At the DFT (r2SCAN) level, Mg₂WRe₂O₁₂ (Pbcn, orthorhombic) shows a density of 4.56 g/cm^3, an energy relative to competing phases of 29 meV/atom and an energy of cohesion of 5.80 eV atom⁻¹.
At the phonons alone in r2SCAN, at 300 K level, YRu₂P₂ (I4/mmm, tetragonal) shows an electron mean free path λ at 300 K (r2SCAN) of 8.7 nm.
According to r2SCAN, from the Fermi surface, LiW₃O₉ (P3̄m1, trigonal) has a mean plasma frequency of 4.14 eV.
At the hybrid DFT (HSE06) level, Rb₄TiO₄ (I4̄, tetragonal) shows a theoretical band gap of 3.60 eV.
At the hybrid DFT (HSE06) level, Li₃AuTe₂ (Ibam, orthorhombic) shows a theoretical Eg (direct) of 2.80 eV, a density of 5.34 g/cm^3 and an energy relative to competing phases of 23 meV/atom.
According to r2SCAN+rVV10, CsAg₃S₂ (C2/m, monoclinic) has a formation energy from the elements of -0.51 eV atom⁻¹.
According to DFT (r2SCAN), CsAg₃Te₂ (C2/m, monoclinic) has an atomic volume of 30.5 Å³ per atom.
At the DFT (r2SCAN) level, VMoS3 (P21/m) shows a formation energy from the elements of -1.05 eV atom⁻¹.